CdGa4As4Se(11-20) surface [R3m], 8.2 Å film / PBE+D3(BJ) / E_vac − E_VBM 5.12 eV
zinc-blende Sn0.5Ge0.5, tin-site aluminum (Al(Sn)), 1 in 16 / optB88-vdW (remark: doubtful: it includes the strain energy of another functional's geometry) / substitution energy -0.21 eV
BaThTe4(1 1 0) surface [C2/m], 17.1 Å film / DFT-PBEsol / surface energy per unit area 0.67 J/m²
tetragonal sodium thioantimonate / DFT-PBE / formation enthalpy -0.77 eV/atom
c-boron nitride(1 1 0) surface, 3.8 Å film / DFT-PBE / surface energy per unit area 3.03 J/m²
Ge2Bi3SbTe8 [Pm] / DFT (LDA) / harmonic average of the effective mass of holes over crystal directions 0.076 m₀
Hf2CSi [Pmn21], silicon-site aluminum (Al(Si)), 1 in 8 / DFT-PBEsol / D(E) averaged from about 0.4 eV below to about 0.4 eV above EF 0.436 states/eV per atom
InBP2 [P3m1] / DFT (LDA) / D(E) averaged from about 0.4 eV below to about 0.4 eV above EF 0.124 states/eV per atom
Pd2Si [P-62m], Ga substituting for Si (site 2 of 2), 11.1% Ga / DFT-PBEsol / D(E) averaged from about 0.4 eV below to about 0.4 eV above EF 0.257 states/eV per atom
ordered SnSe0.5S1.5, neutral sulfur vacancy (V(S)) in a sheet, 36-atom cell, from the pure elements / DFT-r2SCAN (remark: doubtful: it includes the strain energy of another functional's geometry) / formation energy E_f 1.89 eV
Ca2TiSnO6 [R3] / DFT-HSE06 / calculated bandgap 4.86 eV
MnSb2F12 [P-1] / rVV10 / electron effective mass 0.74 m₀